{"formula": "monoclinic zirconia", "sg": "P21/c, #14", "case": "nearest-neighbor Ti_Zr–O_i pair, charge +1, spin 1/2, about C1 symmetry, nucleus: O with 3 Zr at 2.05 to 2.15 Å and 1 O at 2.36 Å, 2.36 Å from the atom with the most spin", "xc": "HSE06", "¹⁷O HFC principal value Aii (lowest in magnitude) [MHz]": -5.56, "intermediate-magnitude principal value of the ¹⁷O hyperfine tensor [MHz]": -5.95, "largest-magnitude principal value of the ¹⁷O hyperfine tensor [MHz]": -46.6, "core-polarization contribution to the ¹⁷O isotropic hyperfine coupling constant [MHz]": 11.4}
{"formula": "intermetallic Ru2Al3", "sg": "I4/mmm, #139", "case": "vacancy-mediated migration of Cr, substitutional on the Ru site, paired with a Ru vacancy, chemical potentials limited by the elemental phases or spontaneous vacancy formation, competing compounds neglected", "xc": "RPBE on r²SCAN geometries", "remark": "the same calculation in r2SCAN missed its lab check; an upper bound; diffusion in real samples may be far faster", "activation energy of diffusion with equilibrium vacancies, Ru-rich [eV]": 5.17, "activation energy of diffusion with equilibrium vacancies, Al-rich [eV]": 3.49}
{"formula": "magnesium oxide (MgO)", "sg": "Fm-3m, #225", "case": "nearest-neighbor Ti_Mg–V_O pair, spin-3/2 center with net charge -1 and nearly C4v symmetry", "xc": "r²SCAN on HSE06 geometries", "total spin population on the Mg atoms [electrons]": 0.45, "total spin population on the O atoms [electrons]": 0.39, "total spin population on the Ti atoms [electrons]": 2.17}
{"formula": "(OH + H)/Si(100)-(2×1) (one pair per dimer, all OH on one side of the row)", "case": "intact adsorbed SiMe3(NHSiMe3), coverage = 0.85/nm2", "xc": "r²SCAN on r²SCAN+rVV10 geometries", "remark": "the surface is metastable, as it has a lower form", "ΔE_vac (adsorbate-covered minus adsorbate-free surface) [eV]": -0.20}
{"formula": "reaction of the HF2⁻ anion with Ge(SiH3)(OH)F–SiH3 (model compound for SiGe) that cleaves the Ge–Si linkage in water", "case": "3 additional explicit water molecules, 1 M etchant, associative mechanism", "xc": "ωB97M-V/SMD//B3LYP-D4", "remark": "this method missed its lab check", "reactant complex (RC) electronic energy relative to infinitely separated reactants [kJ mol⁻¹]": -43.8, "relative electronic energy of the first intermediate (adduct, separated reactants = 0) [kJ mol⁻¹]": -53.8, "relative electronic energy of TS2 (Ge-Si scission, separated reactants as zero) [kJ mol⁻¹]": 77.4, "electronic energy of the bond-cleaved second intermediate (new substituent at the center) measured from the reactants at infinite separation [kJ mol⁻¹]": 75.1, "ΔE(TS3) vs. separated reactants (2 H transfers) [kJ mol⁻¹]": 100.6, "ΔEel(separated reactants → product complex) [kJ mol⁻¹]": -94.9}
{"formula": "ferroelectric orthorhombic (Pca2_1) Hf0.5Zr0.5O2(001) sandwiched between TiN(110) electrodes under short-circuit conditions", "case": "d = 8 cation planes, ordered cation sublattice, B1-phase TiN strained to be commensurate with the film, one domain, abrupt junctions, P referred to the cubic fluorite parent phase", "xc": "r²SCAN+rVV10", "remark": "not checked against measurements", "out-of-plane electric field in the film (negative when opposite to the polarization) [MV/cm]": -7.9}
{"formula": "wurtzite aluminum nitride", "case": "nearest-neighbor Ca_Al–Ti_Al pair, energetically preferred configuration in each charge state", "xc": "HSE06", "remark": "its two charges lie on unlike sites or axes; not checked against measurements", "defect level E(+1/0) − Ev, hydrostatic strain with ΔV/V₀ = -1.5% [eV]": 0.545, "defect level E(+1/0) − Ev, hydrostatic strain with ΔV/V₀ = +1.5% [eV]": 0.545, "CTL (+1/0) referenced to the valence band edge, -2% in-plane biaxial strain on (001) [eV]": 0.767, "CTL (+1/0) referenced to the valence band edge, +2% in-plane biaxial strain on (001) [eV]": 0.327, "(+1/0) charge transition level above the VBM at -1% strain under uniaxial stress along [100], most favorable defect orientation [eV]": 0.589, "(+1/0) charge transition level above the VBM at +1% strain under uniaxial stress along [100], most favorable defect orientation [eV]": 0.513}
{"formula": "isolated (0001)-oriented La2O3 film with 6 cation layers, taken from the hexagonal P-3m1 structure", "case": "Miller-indexed on a 3.9 × 3.9 × 6.1 Å cell, 2×2 surface supercell, no adsorbates, 1 Sc replacing La per 53 Å² cell in the first subsurface cation layer", "xc": "r²SCAN+rVV10", "remark": "not checked against measurements; the k-mesh can miss a band edge", "ionization potential (IP) at the face nearest the dopants [eV]": 5.35, "VBM depth below the far-side vacuum level [eV]": 5.21, "EEA at the dopant-side face [eV]": 1.50, "EEA at the face opposite the dopant side [eV]": 1.36, "calculated bandgap (counting any surface states) [eV]": 3.86}
{"formula": "otherwise H-covered Si(001)-2×1, with its top layer of Ge", "case": "reaction B(C2H5)2* → BH(C2H5)* + C2H4(g) (β-hydride elimination; the group's β H atom goes to the B atom that bore the alkyl) at the two atoms of one dimer (Ge-B(C2H5)2 and Ge-H), calculated in a cell of 2.36 square nanometers", "xc": "HSE06-D3(BJ)//r²SCAN+rVV10 with a CCSD(T) cluster correction", "remark": "not checked against measurements", "reaction energy to the separated products [eV]": 1.60}
{"formula": "Ge(100)-(2×1):H with one H bonded to each Ge of every dimer", "case": "band of the antisymmetric N-C stretch of CH3 bonded to N (one mode per cell) at the reacting site after the step Ge-H* + SiMe3(NMe2) → Ge-NMe2* + SiHMe3, cell covering 1.3 square nanometres", "xc": "rev-vdW-DF2", "remark": "not checked against measurements; the product may have lower forms", "integrated IR absorption intensity per cell, polarised along the surface normal [km/mol]": 2.7}
{"formula": "beta-gallium oxide", "case": "nearest-neighbor S_O–Zn_Ga pair, net charge -1, O and Ga sites with O–Ga bond lengths of 1.84–1.94 Å (×3) and 1.84–1.87 Å (×4) respectively", "xc": "r2SCAN", "remark": "such values missed their lab check", "mean O 1s BE shift vs. defect-free bulk in the initial-state approximation (2 atoms 2.4 Å from the defect centre, lower-valued of 2 groups at this distance) [eV]": -0.91, "O 1s BE shift vs. defect-free bulk in the initial-state approximation (single atom 2.4 Å from the defect centre, higher-valued of 2 environments at this distance) [eV]": -0.74, "average change in oxygen 1s binding energy from its perfect-crystal value for 2 atoms 3.0 Å from the defect center (initial-state approximation) [eV]": -0.47, "mean O 1s BE shift vs. defect-free bulk in the initial-state approximation (2 atoms 3.8 Å from the defect centre, lower-valued of 2 groups at this distance) [eV]": -0.45, "O 1s BE shift vs. defect-free bulk in the initial-state approximation (single atom 3.8 Å from the defect centre, higher-valued of 2 environments at this distance) [eV]": -0.33, "initial-state O 1s core-level binding energy shift relative to the pristine crystal for an atom 4.4 Å from the defect center [eV]": -0.45}
{"formula": "neutral Ti–O bond hydrolysis in Ti(OH)3–OTi(OH)3 (TiO2 cluster model) in water", "case": "+2 explicit H2O, pure H2O, hydrolysis", "xc": "ωB97M-V/C-PCM//B3LYP-D4", "remark": "this method missed its lab check; the metal has fewer neighbors than in many solids, so may react far more easily than its film; the metal may hold too few waters; ωB97M-V's barriers on metals are below measured ones; forms with a further bridge, which can be much lower, were left out", "Gibbs energy of activation at 25 °C taken as the largest increase from the reactants or any preceding minimum [kJ mol⁻¹]": 39.0, "log10 of the per-bond transition state theory rate in s⁻¹ at 25 °C in pure H2O": 6.0}
{"formula": "amorphous 1:3:6 indium-gallium-zinc oxide", "case": "Zn atom (bonded to 5 O; 3.27 Å from the defect) at interstitial H (charge +1; as a hydroxyl; nearest metals Ga at 2.4 Å, Zn at 2.6 Å, Zn at 2.6 Å, Ga at 2.8 Å and Zn at 3.1 Å)", "xc": "LAK on r²SCAN geometries", "remark": "such values missed their lab check; a learned potential made the glass", "⁶⁷Zn quadrupole coupling constant (C_Q) [MHz]": 11.6}
{"formula": "third transition state in the aqueous cleavage of the Si-Sb bond of SiF3-SbH2 (a cluster model of antimony-doped silicon) by HF", "case": "3 further explicit waters, etchant at 1 mol/L, associative path; at this point: Si-Sb breaks and 2 H transfers", "xc": "ωB97M-V/SMD//B3LYP-D4", "Si(central)–Sb(leaving) Wiberg index": 0.65, "charge of the central Si in Knizia's intrinsic atomic orbital scheme [e]": 1.80, "IAO atomic charge on the departing Sb atom [e]": 0.23}
{"formula": "the aqueous cleavage of the Si-O bond of Si(GeH3)3-OH (a cluster model of SiGe) by HF with H3O⁺", "case": "3 further explicit waters, etchant at 1 mol/L, its parts already together, associative path", "xc": "PBE0-D3(BJ)/SMD//B3LYP-D4", "remark": "this method missed its lab check; no saddle was found, so a constrained structure stands in for it", "Gibbs free energy of TS2 (Si–O bond cleavage) relative to the separated reactants at 25 °C [kJ mol⁻¹]": 51.2}
{"formula": "rutile SnO2", "sg": "P42/mnm", "case": "Au migration by the interstitial mechanism, path: the lowest for long-range travel along one line, charge +3", "xc": "HSE06", "remark": "not checked against measurements", "migration energy ΔEm [eV]": 0.86, "volume of migration, defined as +∂Em/∂p [Å³]": 0.3, "∂Em/∂ε_biax in the (001) plane, tensile strain positive [meV/%]": -43, "strain sensitivity of the diffusion (migration) barrier, ∂Em/∂ε, uniaxial stress along [100], tension positive [meV/%]": -9}
{"formula": "an extra Mo atom in amorphous Sc2O3", "case": "charge +6, Fermi level at mid-gap, mean over cells' lowest sites", "xc": "DD-PBE0 on r²SCAN geometries", "remark": "not checked against measurements; a learned potential made the glass", "solution energy (atomic Mo reference) [eV]": -4.90}
{"formula": "diamond (space group Fd-3m) doped with 3.12 at.% substitutional aluminum on carbon sites (5.5×10²¹ atoms/cm³)", "case": "periodic neutral impurities, r2SCAN lattice of the undoped host, spin-orbit coupling neglected", "xc": "HSE06 on r²SCAN geometries", "remark": "not checked against measurements", "calculated EC − EV of the undoped host [eV]": 5.296}
{"formula": "amorphous 2:1:2 indium-gallium-zinc oxide", "case": "Ga atom (bonded to 4 O; 3.60 Å from the defect) at interstitial H (charge -1; as a hydroxyl; nearest metals Zn at 2.3 Å, Zn at 2.4 Å, In at 2.4 Å, Zn at 2.5 Å and Ga at 3.3 Å)", "xc": "r2SCAN", "remark": "not checked against measurements; a learned potential made the glass; it may ionize in a larger cell; metals trap two of the electrons, and in HSE06 such forms are almost never as stable as charge +1; without the cell's charged background, about 0.2 eV higher per unit of positive charge; with the core hole its sign may differ", "initial-state Ga 1s core-level shift (CLS) from the mean Ga binding energy in the defect-free film [eV]": -0.18, "change in the atom's initial-state Ga 1s binding energy on introducing the defect [eV]": -0.23}
{"formula": "amorphous gallium zinc oxide with an atomic Ga:Zn ratio of 2:1", "case": "O atom (neighbours Ga at 1.86 Å (which has 4 O), Ga at 1.87 Å (4 O), Ga at 1.88 Å (4 O); 3.59 Å from the defect) at an O vacancy holding one H (charge +1; as H on metal; the missing O was bonded to 2 Ga and 1 Zn; nearest metals Zn at 1.7 Å, Ga at 1.8 Å, Ga at 3.1 Å, Ga at 3.3 Å and Ga at 3.3 Å)", "xc": "LAK ΔSCF on r²SCAN geometries", "remark": "not checked against measurements; a learned potential made the glass; without the cell's charged background, about 0.2 eV higher per unit of positive charge", "ΔEB(O 1s) with respect to the pristine-film O average [eV]": 0.87}
{"formula": "metal-ferroelectric-metal stack of (001)-oriented P4mm KNbO3 and Pt(001) electrodes at zero bias", "case": "16 cation planes thick, ending in NbO2 below and KO above, fcc Pt strained to fit the film, abrupt single-domain model, polarized toward the top interface, at the interface that the polarization points away from", "xc": "r²SCAN+rVV10", "remark": "not checked against measurements", "interplanar distance from the film's interfacial cation layer to the nearest electrode plane [Å]": 2.21, "intralayer buckling of the electrode's 1st layer [Å]": 0.00, "net Bader charge on the half of the electrode adjacent to the interface [e/nm²]": -0.45, "Bader atomic charge averaged over the film's outermost O atoms [e]": -1.14, "height of the film's outermost O atom relative to its last cation plane [Å]": 0.03}
{"formula": "the reactant complex of the gas-phase abstraction ReF6 + CH3 → ReF5 + CH3F", "case": "triplet", "xc": "ωB97M-V//ωB97X-D3(BJ)", "remark": "not checked against measurements; strong spin-orbit coupling is left out", "H_rel (298 K, separated reactants as zero) [kJ mol⁻¹]": 0.3}
{"formula": "single Sn adatom on β-Si3N4(10-10) with 4.5 NH2 and 4.5 NH per nm²", "case": "no chemical reaction with the support", "xc": "rev-vdW-DF2", "remark": "the same calculation in r2SCAN+rVV10 missed its lab check; may include a change of the surface itself; the program warned about an electronic state", "single-atom adsorption strength relative to the gas-phase atom (higher = more strongly bound) [eV]": 1.33}
{"formula": "initially bare Au(100), after adsorbing 23.8 F per nm²", "case": "removal of one surface atom as AuF3(g), 1.34 nm² cell", "xc": "rev-vdW-DF2//r²SCAN+rVV10", "remark": "not checked against measurements; a rebuilt layer, which a real surface needn't reach; an upper bound", "ΔE_removal at the most favorable site found, with any ligands drawn from the surface [eV]": 2.25}
{"formula": "clean bixbyite In2O3(111) surface", "case": "etch step *OH + *OH → *O + H2O(g) (H2O forming from OH and a neighbouring OH; once the site has reacted with 2 HCl), computational cell spanning 1.78 nm² in the surface plane", "xc": "r²SCAN+rVV10", "remark": "the initial surface may have a lower form", "highest occupied level of the slab relative to the vacuum level before reaction [eV]": -6.45, "lowest unoccupied orbital energy of the initial slab on the absolute vacuum scale [eV]": -5.04}
{"formula": "amorphous InGaZnO4 of low density (5.24 g/cm³)", "case": "hydroxyl's O at interstitial H (charge +1)", "xc": "r²SCAN ΔSCF", "remark": "a learned potential made the glass; without the cell's charged background, about 0.2 eV higher per unit of positive charge; some sites aren't minima in HSE06; some sites include a lasting rearrangement of the glass", "mean O 1s binding-energy shift of the 5 sites coordinated by 1 In and 1 Ga, referenced to the mean for O in the defect-free film [eV]": 1.68, "O 1s BE shift vs. the defect-free film's O mean (average of the 3 sites with 3 Zn as bonded neighbors) [eV]": 1.39}
{"formula": "CH2-bridged OSG (SiCOH) with CH2 at 25% of the bridging sites (modeled as Si32C16O48H32)", "case": "reaction Si-O + H2S → Si-SH + H-O of one molecule with one Si-O bond, at the saddle point for breaking a typical 1.62 Å bond between the Si under attack (4 O neighbors) and the leaving O (2 Si neighbors, bond angle 136°)", "xc": "r²SCAN+rVV10", "remark": "the glass is a bond-switching model; leaves out any barrier to the bond's final parting", "partial-Hessian imaginary frequency (remaining host atoms fixed) [cm-1]": 308, "interatomic distance from the attacked Si center to the leaving-group O [Å]": 1.81, "Si–S_mol distance at the attacked Si [Å]": 2.65, "separation between the incoming molecule's S and the transferred H [Å]": 2.07, "d(O_leaving–H_transferred) [Å]": 1.00}
{"formula": "La-doped antipolar orthorhombic Pbca Hf0.75Zr0.25O2 with 12.5% La on the cation sites and 3.12% charge-compensating O vacancies on the O sites", "case": "unstressed, disorder represented by a single Hf21Zr7La4O62 quasirandom cell", "xc": "PBEsol", "remark": "not checked against measurements", "ΔE vs. Pca2_1 [meV per formula unit]": -3.2}
{"formula": "reaction Ni(CH2CHCH2)2(g) + 17/2 O2(g) → Ni(s) + 6 CO2(g) + 5 H2O(g)", "xc": "RPBE//rev-vdW-DF2", "remark": "this method missed its lab check, putting depositions too far uphill", "electronic contribution to the reaction energy [eV]": -35.78, "Gibbs reaction energy at 200 °C, all gases at 1 bar each [eV]": -36.22, "Gibbs reaction energy at 300 °C, all gases at 1 bar each [eV]": -36.37, "Gibbs reaction energy at 400 °C, all gases at 1 bar each [eV]": -36.53}
{"formula": "lithium tantalate (LiTaO3)", "sg": "R3c, #161", "case": "LiNbO3 structure, (11-20) biaxial tension, equal in-plane strains, zero out-of-plane normal stress", "xc": "RPBE", "remark": "not checked against measurements; the structure may change to another form before the highest stress; in r2SCAN an instability sets in before the peak", "theoretical strength σth under biaxial loading (first maximum of true stress vs. strain) [GPa]": 11.3, "biaxial engineering strain at peak stress [%]": 12.9}
{"formula": "clean α-Al2O3(1-102) surface", "case": "ordered monolayer of the amine C6H7N (R-NH2 → RNH2*, R = phenyl), coverage 4.11 molecules nm⁻², 2 per surface cell", "xc": "BEEF-vdW on rev-vdW-DF2 geometries", "remark": "this kind of calculation missed its lab check; such changes were mostly too negative", "surface-dipole contribution to the work function change on coating (vacuum-level step, no band bending) [eV]": -1.75}
{"formula": "Ta_3 on clean TaC(100)", "case": "lowest-energy isomer identified, without surface reaction", "xc": "r²SCAN+rVV10", "remark": "this method missed its lab check; the intact adatom is only metastable; rests on an intact structure that is metastable against reacting with the surface", "Eb = [n E_adatom/slab − E_cluster/slab − (n − 1) E_slab]/n [eV]": 1.18, "single-atom removal energy, referenced to an isolated adatom on the surface [eV]": 1.66}